{"compound": "NiSiF6", "space_group": "P4/mmm", "method": "rev-vdW-DF2", "lattice constant a [Å]": 3.652, "lattice constant c [Å]": 8.812, "density [g/cm³]": 2.837, "mean distance to the nearest neighbour [Å]": 1.740}